Q: What does r2SCAN on r2SCAN+rVV10 geometries give for intact adsorbed HfBr4 on amorphous HfO2 with 6.7 OH per nm² (coverage 0.84 per nm²) (remark: one small patch, and a learned potential made the glass)?
A: The shift of the vacuum level by the adsorbate (relative to the adsorbate-free surface) is 1.49 eV.

Q: What does r2SCAN on r2SCAN+rVV10 geometries give for the adsorbed product of the step N-H* + Si(nPr)(OMe)3 → N-Si(nPr)(OMe)2* + MeOH on NH₂- and NH-covered beta-phase Si₃N₄(0001) (6.0 and 6.0 per nm², respectively) (coverage 0.67 per nm²) (remark: the product may have lower forms)?
A: The shift of the vacuum level by the adsorbate (relative to the adsorbate-free surface) is 0.14 eV.

Task: estimate the r2SCAN on r2SCAN+rVV10 geometries result for intact adsorbed MgCp2 on amorphous InGaZnO4 with 6.9 OH per nm² (coverage 0.86 per nm²) (remark: one small patch, and a learned potential made the glass; the surface is metastable, as it has a lower form; partly dissociated, with a bond stretched by over 18%; a bond of the surface opens).
Answer: shift of the vacuum level by the adsorbate (relative to the adsorbate-free surface) 0.38 eV

Q: What does r2SCAN on r2SCAN+rVV10 geometries give for intact adsorbed HfCl4 on Si(100)-(2×1), with one OH and one H on each dimer, and every OH on the same side of the row (coverage 0.85 per nm²)?
A: The shift of the vacuum level by the adsorbate (relative to the adsorbate-free surface) is 1.25 eV.

Task: estimate the r2SCAN on r2SCAN+rVV10 geometries result for reacted AlEt3 (split into C4H10Al (on Ge) and C2H5 (on Si)) on clean p(2×2)-reconstructed Si₀.₅Ge₀.₅(100) surface with asymmetric dimers (coverage 0.82 per nm²) (remark: one random arrangement of the alloy; other products may be lower).
Answer: shift of the vacuum level by the adsorbate (relative to the adsorbate-free surface) -0.60 eV

Task: estimate the r2SCAN on r2SCAN+rVV10 geometries result for intact adsorbed HfCl4 on non-crystalline SiO₂ carrying 4.1 OH per nm² of surface (coverage 0.69 per nm²) (remark: one small patch, and a learned potential made the glass; the surface is metastable, as it has a lower form).
Answer: shift of the vacuum level by the adsorbate (relative to the adsorbate-free surface) 0.83 eV

Q: What does r2SCAN on r2SCAN+rVV10 geometries give for intact adsorbed CF2 on hydroxylated (0001) surface of α-Al₂O₃ with a bridging OH density of 15.3 nm⁻² (coverage 0.73 per nm²)?
A: The shift of the vacuum level by the adsorbate (relative to the adsorbate-free surface) is 0.72 eV.

Task: estimate the r2SCAN on r2SCAN+rVV10 geometries result for the adsorbed product of the step O-H* + Hf(NEtMe)4 → O-Hf(NEtMe)3* + HNEtMe on surface-hydroxylated m-ZrO₂(-111) (4.5 OH_br/nm²) (coverage 0.75 per nm²) (remark: the product may have lower forms).
Answer: shift of the vacuum level by the adsorbate (relative to the adsorbate-free surface) -0.27 eV